compound; case; functional; length of the new Si-C bond in the product [Å]
otherwise hydrogen-covered (0001) face of 4H-SiC with bilayer steps; "reaction SiH2(g) → SiH2* (addition to dangling bonds; one Si atom bonds to the bare site) at a bare C atom at a step's edge, next to an H-covered C atom, in-plane cell area 2.62 nm²"; r2SCAN+rVV10; 1.89